- missing oxygen atom in amorphous In-Ga-Zn oxide with In, Ga and Zn in the atomic ratio 1:1:4, sample #4, 156 atoms: HSE06 + transition-state theory with r2SCAN prefactors (remark: a learned potential made the glass; not checked against measurements; corrected for the glass's own relaxation) log10 of the defect diffusion coefficient in cm²/s at 100 °C, with the Fermi level at the CBM and trapping at charge 0 -20.3, log10 of the defect diffusion coefficient in cm²/s at 200 °C, with the Fermi level at the CBM and trapping at charge 0 -16.4
- H at an interstitial site in amorphous In-Ga-Zn oxide (In:Ga:Zn = 2:1:1 at. ratio), sample #1, 171 atoms: HISS + transition-state theory with r2SCAN prefactors (remark: a learned potential made the glass; the activation energy is too high, to judge by measurements) log10 D (cm²/s) at 100 °C, q = +1 -17.2